| Crystal | Space group | System | Method | Remark | Result | lab value |
|---|---|---|---|---|---|---|
| VW₂Si₆ | C222 | Cᵢ (q = 0) defect, 36-atom cell, chemical potentials of the pure elements | HSE06 | doubtful: it includes the strain energy of another functional's geometry | ΔE_f 4.43 eV | - |
| silicon(IV) oxide (SiO₂) | Ibam | - | DD-r2SCANH | - | calculated largest eigenvalue gap in the neighborhood of the Fermi level 10.40 eV; calculated E_gap (HOMO-LUMO) 10.40 eV | SiO2 (amorphous, fused silica): band gap 9.0 eV (298 K) |
| Sc₅PBi₃As | Imm2 | - | PBEsol | - | DOS within ~0.4 eV of E_F 0.282 states/eV per atom; E_mix (ref. Sc₅PBi₄ and Sc₅PAs₄, both Immm) 12.19 meV per atom | - |
| RbKAuSb | Ama2 | V_K (q = 0) defect, 32-atom cell, chemical potentials of the pure elements | r2SCAN | - | ΔE_f 1.53 eV | - |
| MgPdNiIn | F4̄3m | - | WC | doubtful: it includes the strain energy of another functional's geometry | formation energy from the elements -0.42 eV/atom | - |
| Hf₄ZrS₉Se | P3m1 | V_Hf (q = 0) defect (site 2 of 4), cell size N_atoms = 60 | HSE06+D3(BJ) | doubtful: the cell, or its vacuum, may be too small for this result | calculated largest eigenvalue gap in the neighborhood of the Fermi level 1.459 eV; calculated E_gap (HOMO-LUMO) 1.459 eV | - |
| Nb₅WPtAl | Pmm2 | - | r2SCAN | - | DOS within ~0.4 eV of E_F 1.102 states/eV per atom; E_mix (ref. W₆PtAl and Nb₆PtAl, both Pm3̄) 16.52 meV per atom | - |
| SrPtCu4 | P-6m2 | Pd substituting for Cu (6-fold site), 1 in 24 | PBEsol | - | substitutional energy -0.50 eV | - |
| TiNbC | R3m | Si_C defect (site 2 of 2), on 1 of 8 sublattice sites | r2SCAN | - | DOS within ~0.4 eV of E_F 0.614 states/eV per atom | - |
| CaIr₂Si | I4₁/amd | Al_Si defect, on 1 of 8 sublattice sites | r2SCAN | - | DOS within ~0.4 eV of E_F 0.402 states/eV per atom | - |
| Ti2CrCo | Fm-3m | - | PBEsol | - | formation energy from the elements -0.22 eV/atom | - |
| Ga₅As₂Sb₃ | Cm | V_As (q = 0) defect (site 1 of 2), cell size N_atoms = 30 | r2SCAN | doubtful: a label or description may not fit the structure that was computed | mean radial shift ⟨Δr⟩ of the defect's first neighbours (negative if inward) -0.639 Å; largest displacement of a host atom 2.499 Å | - |
| InSbS₃ | C2/m | sheet, 1 layer thick | rVV10 | - | EA 4.90 eV | - |
| Pt₇Cu₄ | P1̄ | - | HSE06 | - | DOS within ~0.4 eV of E_F 0.581 states/eV per atom | - |
| (100)-oriented ScNiSn surface | Pnma | 6.6 Å thick layer | LDA | - | WF 4.04 eV | - |
| NbW₄AlN₆ | P3m1 | Mo_W defect (site 4 of 4), 25% Mo doping | r2SCAN | - | lattice constant a 2.991 Å; length of lattice vector c 18.19 Å; average of the 4 shortest interatomic distances from the doping site 2.021 Å; volume change per atom 0.179 % | - |
| In₃Al₃P₂As₄ | P3m1 | Ge_P defect (next to 4 Al), on 1 of 6 sublattice sites | HSE06 | doubtful: the k-mesh, or the interpolation on it, may be too coarse | calculated largest eigenvalue gap in the neighborhood of the Fermi level 1.291 eV | - |
| Ge2Si3C3 | Amm2 | neutral Ge interstitial, 32-atom cell, from the pure elements | r2SCAN | doubtful: it includes the strain energy of another functional's geometry | ΔE_f 4.37 eV | - |
| (110)-oriented SrLaAuGe surface | F4̄3m | 7.9 Å thick layer | HISS+SOC | - | DOS within ~0.2 eV of E_F 0.173 states/eV per atom | - |
| Ba4As | I4/m | neutral As vacancy, 25-atom cell | SOGGA11 | - | DOS within ~0.4 eV of E_F 1.169 states/eV per atom | - |
| Mn₃CoAl₄ | P4/mmm | - | PBEsol | - | total spin moment m_s of the cell 26.46 Bohr magnetons; maximum spin magnetic moment on a single atom 2.248 Bohr magnetons | - |
| Ag₂BrI | P6₃mc | sheet, thickness of 3 layers | PBE0@PBE | doubtful | ionization potential 7.22 eV | - |
| V₃SiC | Cmcm | - | AM05 | - | DOS within ~0.4 eV of E_F 0.624 states/eV per atom | - |
| Rb₂NiF₅ | P4/mmm | Ba_Rb defect, on 1 of 8 sublattice sites | HSE06 | doubtful: it includes the strain energy of another functional's geometry | substitutional energy -3.61 eV | - |
| Y₂ZrSb₃ | I4/mmm | - | PBEsol | - | DOS within ~0.4 eV of E_F 0.392 states/eV per atom | - |
| (110)-oriented ZrNb₃C₂N₂ surface | P4/mmm | 4.5 Å thick layer | PBEsol | doubtful | DOS within ~0.2 eV of E_F 0.539 states/eV per atom | - |
| Al₄PAsSb₂ | I4̄ | V_Sb (q = 0) defect (site 2 of 2), cell size N_atoms = 40 | HSE06 | - | calculated largest eigenvalue gap in the neighborhood of the Fermi level 1.071 eV; calculated E_gap (HOMO-LUMO) 0.000 eV; total spin moment m_s of the cell 1 Bohr magnetons; maximum spin magnetic moment on a single atom 0.061 Bohr magnetons | - |
| Mn4Co3Ni | P4/mmm | (110) surface, 4.0 Å film | PBEsol+SOC | - | magnetization M 2.72 μB/atom | - |
| Ni2Se3 | R-3c | (10-11) surface, 7.5 Å film | HSE06 | doubtful: it includes the strain energy of another functional's geometry | specific surface energy 0.58 J/m^2 | - |
| AgPbBr3 | Pm | neutral Pb vacancy, 35-atom cell | r2SCAN | doubtful | total spin moment m_s of the cell 2 Bohr magnetons | - |
| SrAg₆F₈ | R3̄ | V_Ag (q = 0) defect, 30-atom cell, chemical potentials of the pure elements | PBEsol | - | ΔE_f 0.76 eV | - |
| NaTaOCl4 | C2/m | sheet, 2 layers | optB88-vdW | doubtful: the cells may differ in a second way, such as a distortion that only some of them made, so their differences needn't come from the stated change | EA 4.96 eV | - |